First-principles data

Rb<sub>2</sub>ZnF<sub>5</sub> (space group P4/mmm) / HSE06 / theoretical band gap 1.68 eV
BaPd<sub>3</sub>Au<sub>2</sub> (space group P6/mmm) / r2SCAN / 5p orbital population per Ba atom (occupied states) 6.0 / mean energy of the filled barium 5p states measured from the Fermi level -13.02 eV / 4d orbital population per Pd atom (occupied states) 9.5 / mean energy of the filled palladium 4d states measured from the Fermi level -2.00 eV / 5d orbital population per Au atom (occupied states) 9.7 / mean energy of the filled gold 5d states measured from the Fermi level -4.01 eV